Calculated properties

SevenNet-0 (machine-learned potential) gives the Vac_{Pt} (q = 0) defect (next to 12 Pt) in Pt7Ag (space group Fm-3m) (32-atom supercell, Ag-rich conditions) a formation energy of 1.3 eV.